First-principles data

HSE06 hybrid DFT gives Cu2HfS3 (P2_1/m) a shortest interatomic distance d_min of 2.260 Å.
optPBE-vdW predicts that Nb2TaW3 (P4/mmm) (remark: doubtful: it includes the strain energy of another functional's geometry) has an E_form of -0.1 eV/atom.
BEEF-vdW predicts that Ta substituting for Zr (site 2 of 5) in Hf3Zr5N8 (P3m1) (20% Ta) has a near-Fermi-level density of states (DOS, window half-width ≈ 0.4 eV) of 0.275 states/eV per atom.
r2SCAN meta-GGA gives NiO3Si (C2/c) a cell volume per atom of 11 Å3/atom.
DFT (PBEsol) predicts that the (110) surface of AuCuF6 (P21/c) (8.6 Å film) has a ⟨dNN⟩ of 1.891 Å, a slab thickness d between the centres of the outermost atoms of 8.925 Å and a shortest interatomic distance d_min of 1.740 Å.
HSE06 hybrid DFT gives a film, in (111) orientation, of ordered Mg2Si0.25Sn0.75 (about 12 Å thick, with Cd for the outermost Mg) an electron affinity (EA) of 3.6 eV.
HSE06 hybrid DFT predicts that the (11-20) C2HfTi2 surface (R-3m) (7.9 Å film) has a theoretical band gap of 0.0 eV.
DFT (PBEsol) gives Mn7Zr6 (R-3m) a theoretical band gap of 0.0 eV.